Simulation summary

With PET-OMAD-S+D3(BJ) (machine-learned potential), we obtain for ordered In0.75Ga0.25Te0.5Se0.5 (P3m1) a formation energy of -0.29 eV/atom.
With SevenNet-0 (machine-learned potential), we obtain for Ga2BAs3 (P3m1) a formation energy of -0.08 eV/atom.
Calculations on Co3IrSi4 (R3) with PBE yield a formation energy of -0.59 eV/atom.
With PET-OMat-S (machine-learned potential), we obtain for CuFeSe2 (P3m1) a formation energy of -0.10 eV/atom.
Calculations on BaCd2P2 (P-3m1) with PET-OMat-S (machine-learned potential) yield a formation energy of -0.59 eV/atom.
Calculations on Zr3NbO8 (Pmmm) with PBEsol yield a formation energy of -3.24 eV/atom.
With PBE, we obtain for MnZn5O6 (Cm) (remark: not the ground state) a formation energy of -1.40 eV/atom.
With PBE+U, we obtain for ε-silver vanadium oxide a formation energy of -1.97 eV/atom.
With MACE-MPA-0+D3(BJ) (machine-learned potential), we obtain for GaAl2BN4 (Amm2) a formation energy of -0.55 eV/atom.
Calculations on ScB2N3 (C2/m) with PET-OMAD-S (machine-learned potential) (remark: doubtful: it includes the strain energy of another functional's geometry) yield a formation energy of -1.24 eV/atom.
Calculations on sodium antimonate (P4/mbm) with MACE-MPA-0 (machine-learned potential) yield a formation energy of -1.69 eV/atom.
Calculations on InAl2Sb3 (Cm) (ordered, space group Cm, 50% unlike pairs) with PBE yield a formation energy of -0.14 eV/atom.